First-principles data

tetragonal Ca1 Ge3 Pt4 Sr2 (P-4m2) | r²SCAN | C_abs/V of a small sphere in water (400–700 nm): 22 μm²/μm³ | C_abs/V of a small sphere in water (700–1350 nm): 8.9 μm²/μm³
trigonal O6 Sr1 W1 Zr1 (P-31c) | r²SCAN | enthalpy of formation: -3.07 eV per atom
RhUS3 (Pnma) | r²SCAN | worst-axis ρ_0λ: 197 ×10⁻¹⁶ Ω m²
TlAg2RhF6 (R-3) | r²SCAN | enthalpy of formation: -1.60 eV per atom
monoclinic Co5 Mn1 O12 (C2/m) | r²SCAN+U+rVV10 | closest Co–O contact distance: 1.86 Å | closest Mn–O contact distance: 1.89 Å
tetragonal Ag2 Al1 Au1 (P4/nmm) | r²SCAN | closest Au–Al contact distance: 2.64 Å | closest Ag–Al contact distance: 2.78 Å | first-neighbor distance r(Ag–Ag): 2.84 Å
tetragonal C1 Ni1 Ru2 Y1 (P4/mmm) | r²SCAN | volume dependence of the magnetic moment, ∂ln m/∂ln V: 1.58 | hydrostatic bulk modulus: 205 GPa
monoclinic Ge2 Na1 O6 Tm1 (C2/c) | r²SCAN | enthalpy of formation: -2.47 eV per atom